formula, system, theory, remark, result
α-cristobalite SiO2(101) with 4.9 F per nm², "etch step (*O)2SiF2 + FNO(g) → (*O)SiF3 + *ONO (FNO breaking the Si-O back bond; once the site has reacted with 1 HF), 1.63 nm² cell", HSE06-D3(BJ)//r2SCAN+rVV10, r2SCAN+rVV10 missed its lab check on barriers; a lower path may exist, "E(TS) − E(adsorbed reactants) 0.69 eV; transition state energy ETS referenced to the free reactants 0.57 eV; Ea,rev 0.62 eV; overall activation energy (maximum energy increase from any state to any subsequent state) 0.69 eV"
β-Si3N4(0001) with 6.0 NH2 and 6.0 NH per nm², "reaction N-TaCl4* + NH3 → N-TaCl3(NH2)* + HCl (co-reactant's ligand exchange; following N-H* + TaCl5 → N-TaCl4* + HCl; the grafted Ta is bonded to one N of the surface; one surface proton has also moved), 1.50 nm² cell", HSE06-D3(BJ)//r2SCAN+rVV10, r2SCAN+rVV10 missed its lab check on barriers; the saddle may be that of another motion, "surface reaction barrier from the adsorbed reactant, E_act 1.13 eV; relative energy of the transition state (zero = separated reactants) 0.27 eV; backward barrier from an intermediate 0.46 eV"
Si0.5Ge0.5(100)-(2×1) with its dimer atoms each bearing one H, "etch step (*Ge)2(*SiH)Ge(OH) + H2O(g) + H2O(g) → (*Ge)2Ge(OH)2 + *SiH2 + H2O(g) (H2O breaking the Ge-Si dimer bond, with a second H2O as the proton's relay), 1.22 nm² cell", rev-vdW-DF2//r2SCAN+rVV10, r2SCAN+rVV10 missed its lab check on barriers; a higher saddle may lie on the way; a lower path may exist; one random arrangement of the alloy; the saddle covers only part of the step, "forward activation barrier starting from the adsorbed reactant 1.35 eV; apparent activation barrier relative to the separated reactants 0.53 eV; Ea,rev (from the adsorbed products) 1.05 eV"
clean Si(001)-(2×1) surface, "reaction Ge2H6(g) → GeH3* + GeH3* (dissociative adsorption; the two halves go to facing atoms of two dimer rows) at whichever two nearby dimer atoms give the lowest path (bare Si and bare Si), 2.36 nm² cell", RPBE//r2SCAN+rVV10, "r2SCAN+rVV10 missed its lab check on barriers; a state with two lone dangling bonds may have a lower, spin-polarized form", "surface reaction barrier from the adsorbed reactant, E_act 0.73 eV; relative energy of the transition state (zero = separated reactants) 0.79 eV; Ea,rev 2.02 eV; overall activation energy, largest rise from any state to a later one 0.79 eV"
amorphous Al2O3 surface bearing 7.2 OH groups per nm², "reaction HBpin → B(pin)* + H* (HBpin = pinacolborane), 1.11 nm² cell", r2SCAN+rVV10, this method missed its lab check on barriers; includes a surface proton's move; one patch of a glass that a learned potential made; the slab has a lower form, "ETS − EIS, with the adsorbed state as initial state (IS) 0.89 eV"